Computed values

Formula & Case & Method & Remark & Result \\
\hline
bare AlN(11$\bar{2}$0) & reaction GaCH3(g) → GaCH3* (adsorption of a growth species), lateral cell size 1.07 nm² & HSE06-D3(BJ)//r2SCAN+rVV10 & not checked against measurements & adsorption energy (negative if bound) -2.59 eV \\
AlCl3 on am-SiO2 with a surface OH concentration of 4.1×10¹⁴ cm⁻² & non-dissociative adsorption, θ = 0.69 nm⁻² & ωB97M-V//r2SCAN+rVV10 & the same calculation in r2SCAN+rVV10 missed its lab check; one small patch, and a learned potential made the glass; the surface is metastable, as it has a lower form & adsorption energy relative to ½ Al$_2$Cl$_6$ -1.08 eV \\
one Ar atom on free-standing pristine monolayer InSe & - & rev-vdW-DF2 on r2SCAN+rVV10 geometries & r2SCAN+rVV10 missed its lab check on the few such cases measured & E(physisorbed system) − E(clean surface) − E(free adsorbate) -0.077 eV; E$_{ads}$ at the in-pore minimum (free-gas reference, negative if exothermic) 2.23 eV \\
AlMe2Cl adsorbed on the bare GaN(10$\bar{1}$0) surface & molecularly adsorbed at 1.01 per nm² & r2SCAN+rVV10 & not checked against measurements; at best metastable, as a reacted form is lower in r2SCAN+rVV10 & E$_{ad}$ with ½ E([AlMe2Cl]2) as the gas-phase reference -2.24 eV \\